PBE+D3(BJ) predicts that AlGaSb₂ (space group P4̄m2, no. 115) has a Debye temperature (elastic) of 267.0 K.

PET-MAD-S 1.6 (machine-learned potential) gives Cd₃HgTe₄ (space group P4̄3m, no. 215) a Debye temperature (elastic) of 124.4 K.

EAM (force field) predicts that CoNi3Ag4Cu8 (space group P3m1) has a Debye temperature (elastic) of 257.6 K.

GGA-PBEsol gives MgInAlO4 (space group R3m) a Debye temperature (elastic) of 554.1 K.

PET-MAD-S 1.6 (machine-learned potential) predicts that Si₄GeC₂Sn (space group Pm, no. 6) has a Debye temperature (elastic) of 520.8 K.

GGA-PBE gives Mg₄ZnO₅ (space group Immm, no. 71) a Debye temperature (elastic) of 774.0 K.

GGA-PBEsol gives LuScY₂O₆ (space group Cm, no. 8) a Debye temperature (elastic) of 338.6 K.

SevenNet-0 (machine-learned potential) predicts that ScGaAlInO6 (space group R3) has a Debye temperature (elastic) of 522.5 K.